Computed values

## an isolated pair of neutral F and Rh atoms, lowest electronic state found, relative to the separate atoms
scalar-relativistic r²SCAN results
remark: not checked against measurements
interaction energy (0.5 Å apart): 804.1 eV
interaction energy (0.6 Å apart): 431.6 eV
interaction energy (0.7 Å apart): 239.7 eV
interaction energy (0.8 Å apart): 139.4 eV
interaction energy (0.9 Å apart): 83.35 eV
interaction energy (1 Å apart): 49.70 eV

## Mo(110) (clean) vs. a-SiO2 (4.1 OH nm⁻²), initial uptake of Mo(CO)6 after the inhibitor methanesulfonic acid (100 Pa; a layer with a one-molecule gap in each cell wherever it stays), p_precursor = 10 Pa
transition-state theory on rev-vdW-DF2//r²SCAN+rVV10 (no better than guessing on published processes) results
remark: this method missed its lab check on sticking probabilities; first steps on ideal surfaces, not a film's selectivity; one patch of a glass that a learned potential made; the slab has a lower form; this approach missed its lab check on selectivity; uptake on Mo(110) may be too low
log10 of the uptake rate on Mo(110) over that on SiO2 (150 °C): -3.2

## aqueous equilibrium [CoF3(H2O)2]⁻ ⇌ [CoF3(OH)]²⁻ + H2O + H⁺
r²SCAN-D4/SMD//B3LYP-D4 with no outer waters and a literature proton hydration energy results
remark: the same calculation in ωB97M-V/SMD missed its lab check; the method's mean absolute error on like measurements is 4.0 log units
pKa at 25 °C: 12.6

## the reaction CH3CH* → CH2CH* + H* on Al-terminated γ-TiAl(110)
RPBE//rev-vdW-DF2 results
activation barrier from the adsorbed reactant: 1.21 eV

## amorphous Al2O3 with 7.2 OH per 100 Å² of surface, reaction O-[C4H12NSi]* + MoO2Br2 → O-MoOBr2(O[C4H12NSi])* at a full inhibitor layer of bis(dimethylamino)dimethylsilane (bound by SiMe2(NMe2)2 + H* → SiC4H12N* + C2H7N; 1.8 per nm²), 1.11 nm² periodic slab model
r²SCAN+rVV10 results
remark: not checked against measurements; one patch of a glass that a learned potential made; the slab has a lower form
reaction energy (from the separated reactants to the adsorbed products): -0.85 eV

## amorphous ternary oxide containing indium and zinc in a mole ratio of 1 to 5, O atom (bonded to 2 In and 2 Zn at 2.01 to 2.27 Å), defect-free quenched configuration #1
LAK on r²SCAN geometries results
remark: such values missed their lab check; a learned potential made the glass
quadrupole coupling C_Q of ¹⁷O: -2.61 MHz

## HfO2:Si in the polar orthorhombic phase at 12.5% cation substitution, the dopants filling adjacent (100) cation planes in turn, no applied stress or strain, modeled with a Hf28Si4O64 cell
hybrid DFT (HSE06) results
remark: not checked against measurements
mean optical permittivity: 4.31

## NaCl-type MgO with 2 Be substituted for Mg per 16 formula units, lowest arrangement found, stress-free, space group Cc, pseudocubic axes a ≤ b ≤ c
DFT (LDA) results
remark: the same calculation in r2SCAN+rVV10 missed its lab check
soft-mode frequency along a: 400 cm-1
soft-mode frequency along b: 420 cm-1
soft-mode frequency along c: 362 cm-1
soft-mode share of the ionic permittivity along a: 0.32
soft-mode share of the ionic permittivity along b: 0.29
soft-mode share of the ionic permittivity along c: 0.10

## neutral Ne atom interacting with a neutral Pd atom in vacuum, CM-frame energies, classical scattering off the repulsive wall of the lowest electronic state found
scalar-relativistic CCSD(T) results
remark: not checked against measurements
momentum-transfer cross section (at 100 eV): 3.19 Å²
momentum-transfer cross section (at 300 eV): 1.88 Å²
momentum-transfer cross section (at 1000 eV): 0.941 Å²
momentum-transfer cross section (at 3000 eV): 0.443 Å²

## elemental ruthenium (Ru) (space group P6_3/mmc), vacancy-mediated titanium diffusion, occupying the Ru lattice site, associated with a missing Ru atom
optB86b-vdW on r²SCAN geometries results
remark: the same calculation in r2SCAN missed its lab check on differences between solutes
activation energy of diffusion with equilibrium vacancies: 5.04 eV
activation energy of diffusion at a fixed vacancy concentration: 2.11 eV

## quartz (silicon(IV) oxide) (space group P3_221), interstitial carbon, lowest-energy configuration for each charge state
hybrid DFT (HSE06) results
remark: not checked against measurements
relaxation volume (charge 0): 19.4 Å³
slope of the formation energy with tensile biaxial strain in the (001) plane (charge 0): -74 meV/%
slope of the formation energy with tensile strain under uniaxial stress along [100] (charge 0, minimum over orientations): -62 meV/%
slope of the formation energy with tensile strain under uniaxial stress along [100] (charge 0, maximum over orientations): -17 meV/%

## a-InGaZnO (In:Ga:Zn = 1:3:6), O atom (bonded to 2 Ga and 2 Zn at 1.89 to 2.17 Å), defect-free quenched configuration #2
DFT (r2SCAN) results
remark: such values missed their lab check; a learned potential made the glass
quadrupole coupling C_Q of ¹⁷O: -2.50 MHz
field-gradient asymmetry η: 0.74

## cubic BAs (space group F-43m), Al on B's site
r²SCAN with HSE06 band edges results
only stable charge: 0.00 e

## CH3C(N)(O)N adsorbed on Cu(111)
r²SCAN+rVV10//rev-vdW-DF2 results
remark: the same calculation in rev-vdW-DF2 missed its lab check
formation energy (against CH4(g), NH3(g), H2O(g) and H2(g)): 6.15 eV

## carborundum (SiC) (space group P6_3mc), substitutional S on the Si site at the (6,2) double Shockley stacking fault on the (0001) plane, 4H stacking, Zhdanov numbers ordered toward the Si-polar face, net charge 0, vs. its bulk k site
PBEsol on rescaled r²SCAN geometries (VASP) results
remark: not checked against measurements; a lower structure may be missing
site energy (0.9 Å from the fault's middle towards the anion face, in cubic stacking): -0.158 eV
site energy (1.6 Å from the fault's middle towards the cation face, in cubic stacking): -0.165 eV
site energy (4.1 Å from the fault's middle towards the cation face, in cubic stacking): -0.156 eV

## nitrogen substituting for oxygen in amorphous InGaZnO4 with a low density of 5.24 g/cm³, Fermi level at the conduction band edge, reference states ½N2 and ½O2, oxygen site with original nearest neighbors Ga (1.82 Å) and In (2.15, 2.19 Å)
HISS results
remark: a learned potential made the glass; not checked against measurements, and a related check on crystals missed; one site in one model
formation energy (charge +1): 6.93 eV
formation energy (charge -1): 4.33 eV